Q: What does DFT-r2SCAN give for SrAg [Pnma, #62]?
A: The unscreened plasma frequency is 3.10 eV, the RMS Fermi velocity is 4.65 ×10⁵ m/s, the product of electrical resistivity ρ and carrier mean free path λ is 25.7 ×10⁻¹⁶ Ω m², the min. plasma freq. is 2.64 eV, the maximum plasma energy ħω_p is 3.68 eV and the resistivity–mean free path product along the best axis is 19.4 ×10⁻¹⁶ Ω m².

Q: What does DFT-r2SCAN give for Ni6RhPd [P4/mmm, #123]?
A: The N(EF) is 1.07 per eV per atom.

Task: estimate the DFT-r2SCAN result for Sc11Ge10 [I4/mmm, #139].
Answer: Bader volume averaged over Sc sites 11.9 Å^3 and Bader volume averaged over Ge sites 27.3 Å^3

Q: What does DFT-r2SCAN give for copper aluminate [I41/amd, #141]?
A: The electron effective mass in the ab plane is 2.5 m₀ and the electron m* (∥ c) is 2.6 m₀.

Task: estimate the DFT-r2SCAN result for A15 Cr3Ir.
Answer: ε1 at 633 nm 7.1 and imaginary permittivity ε″ at 633 nm 34

Task: estimate the DFT-r2SCAN result for Zr7S12 [P-1, #2].
Answer: occupation n_4d per Zr atom 2.8, occupation n_3p per S atom 4.6 and band center ε_3p − EF of occupied S states -3.98 eV

Task: estimate the r2SCAN+U result for Ni5(SeO3)4Br2 [P-1, #2].
Answer: single-crystal elastic constant C24 -9.8 GPa, single-crystal elastic constant C25 -1.9 GPa, single-crystal elastic constant C26 2.6 GPa, single-crystal elastic constant C34 2.6 GPa, single-crystal elastic constant C35 -5.4 GPa and single-crystal elastic constant C36 -0.6 GPa

Task: estimate the DFT-r2SCAN result for SrZnIn [P-6m2, #187].
Answer: unscreened plasma frequency 4.61 eV, RMS Fermi velocity 7.15 ×10⁵ m/s, product of electrical resistivity ρ and carrier mean free path λ 18.0 ×10⁻¹⁶ Ω m², min. plasma freq. 3.63 eV, maximum plasma energy ħω_p 6.11 eV and resistivity–mean free path product along the best axis 10.6 ×10⁻¹⁶ Ω m²

Task: estimate the r2SCAN+rVV10 result for Y4SbTe3 [Cmmm, #65].
Answer: unscreened plasma frequency 4.47 eV, RMS Fermi velocity 6.82 ×10⁵ m/s, product of electrical resistivity ρ and carrier mean free path λ 17.8 ×10⁻¹⁶ Ω m², min. plasma freq. 4.30 eV, maximum plasma energy ħω_p 4.66 eV and resistivity–mean free path product along the best axis 16.7 ×10⁻¹⁶ Ω m²

Q: What does DFT-r2SCAN give for Hf3ZrAl8 [P3m1]?
A: The worst-axis ρ0λ is 43.3 ×10⁻¹⁶ Ω m².

Task: estimate the r2SCAN+rVV10 result for KNaCd2Br6 [R3].
Answer: volume 30.0 Å³/atom

Task: estimate the DFT-r2SCAN result for Cs2Bi(CO3)2 [C2/m, #12].
Answer: hole eff. mass (b direction) 20 m₀ and effective hole mass 9° away from the [10−1] direction 45 m₀